clean Ru(0001) surface versus an a-SiO2 surface with 4.1 OH groups per nm², initial uptake of tricarbonyl(1,3-cyclohexadiene)ruthenium after the inhibitor trimethoxy(propyl)silane (100 Pa; a full layer wherever it stays), partial pressure of the precursor: 10 Pa by transition-state theory on r2SCAN+rVV10 (no better than guessing on published processes) (remark: this method missed its lab check on sticking probabilities; first steps on ideal surfaces, not a film's selectivity; one patch of a glass that a learned potential made; the limits are for a further step that takes 1 s or no time; the slab has a lower form; this approach missed its lab check on selectivity; uptake on Ru(0001) is rough; uptake on SiO2 may be too low) => lower bound on log10 of the ratio of uptake rates, Ru(0001) to SiO2, at 150 °C -10.0, lower bound on log10 of the ratio of uptake rates, Ru(0001) to SiO2, at 250 °C -8.2, lower bound on log10 of the ratio of uptake rates, Ru(0001) to SiO2, at 350 °C -6.9, upper bound on log10 of the uptake-rate ratio, Ru(0001) to SiO2, at 150 °C -2.2, upper bound on log10 of the uptake-rate ratio, Ru(0001) to SiO2, at 250 °C 0.5, upper bound on log10 of the uptake-rate ratio, Ru(0001) to SiO2, at 350 °C 0.2